DFT results

rev-vdW-DF2//r²SCAN+rVV10 gives the etch step (*Si)GeH2F + HCl(g) → *SiH + GeH2ClF(g) (HCl breaking the last Ge-Si back bond) on (111)-oriented silicon in which every top surface atom carries one H atom (computational cell spanning 1.15 nm² in the surface plane) (remark: not checked against measurements) a reactant adsorption energy (negative if bound) of -0.31 eV, a relative energy of the separated products (separated reactants = 0) of -0.22 eV, an energy of reaction from infinitely separated reactants to surface-bound products prior to desorption of -0.40 eV and an energy required to desorb the volatile reaction product of 0.19 eV.